crystal	symmetry	case	method	remark	highest Γ-point phonon frequency [1/cm]
LaCu4In	F-43m	+1% biaxial strain in the (001) plane	GGA-PBEsol	without LO-TO splitting	223